{"compound": "HfSiC2", "space_group": "P6_3mc", "system": "external pressure of 10 GPa", "method": "HSE06@PBE", "computed band gap [eV]": 1.7}
{"compound": "Sr3HfTi2O9", "space_group": "P4/mmm", "system": "under biaxial strain of -1.6% in the (110) plane", "method": "PBEsol", "computed band gap [eV]": 1.8}